DFT results

r2SCAN+rVV10 gives the reaction Ru(dmpd)2 → C14H21Ru* + H* (by C-H scission; Ru(dmpd)2 = bis(2,4-dimethylpentadienyl)ruthenium) on bare Cu(111) (1.48 nm² cell) a C–H separation at the saddle point for the bond that breaks of 1.71 Å, a lower bound for the imaginary normal-mode frequency of the first-order saddle point of 905 cm⁻¹ and a zero-point energy difference between the transition state and the separated reactants of -0.23 eV. rev-vdW-DF2//r2SCAN+rVV10 gives the reaction F* + HfCp(NMe2)3 → NMe2* + Hf(C5H5)F(NMe2)2 (HfCp(NMe2)3 = (cyclopentadienyl)tris(dimethylamido)hafnium) on F/TiN(111) (1 ML, adsorbed at the next-layer N sites) (0.93 nm² cell) (remark: not checked against measurements) a reaction energy from the separated reactants to the adsorbed products of 0.01 eV, a ΔE<sub>rxn</sub> (separated reactants → separated products) of 0.58 eV and a by-product desorption energy of 0.57 eV.